First-principles data

| Compound | Space group | System | Functional | Remark | Result |
|---|---|---|---|---|---|
| LaV2O6(IO3) | Pbcm | interstitial V | r²SCAN with HSE06 band edges | further charges may be stable | zero phonon line (electron capture at charge +3) 2.00 eV; relaxation energy (electron capture at charge +3) 0.62 eV; emission peak if radiative (electron capture at charge +3) 1.38 eV; emission width at 300 K (electron capture at charge +3) 0.49 eV |
| MgO6PtSr3 | R-3c | Li substituting for Sr (Li_Sr) | r²SCAN with HSE06 band edges | further charges may be stable | zero phonon line (electron capture at charge 0) 3.62 eV; relaxation energy (electron capture at charge 0) 0.72 eV; mean phonon energy (electron capture at charge 0) 67 meV; lower bound on the Huang Rhys factor (electron capture at charge 0) 10.7; classical barrier to nonradiative capture (electron capture at charge 0) 2.92 eV; emission peak if radiative (electron capture at charge 0) 2.90 eV |